## MnPd14Ag (space group P4/mmm), neutral Vac(Pd) (site 1 of 5), 32-atom host supercell
r²SCAN results
mean outward relaxation of the nearest neighbours around the defect: -0.042 Å
largest host-atom relaxation distance: 0.050 Å

## Nb7Mo (space group P4/mmm), neutral Mo(Nb) (site 1 of 4), 32-atom host supercell
r²SCAN results
mean outward relaxation of the nearest neighbours around the defect: -0.036 Å
largest host-atom relaxation distance: 0.036 Å